Simulation summary

wurtzite AlN [P63mc], B on Al's site next to S on N's site, charge 0, spin 1/2, about Cs symmetry, nucleus: Al with 4 N at 1.88 to 1.92 Å, 2.49 Å from the atom with the most spin, mean of 2 alike | PBEsol on HSE06 geometries (remark: this charge is never the stable one) | ²⁷Al quadrupolar coupling constant -1.77 MHz | site spin magnetisation (Voronoi-cell integration) 0.060 electrons